{"compound": "CrCuP2Se6", "space_group": "C2", "method": "r2SCAN+rVV10", "calculated band gap with all the Cu removed [eV]": 0.00}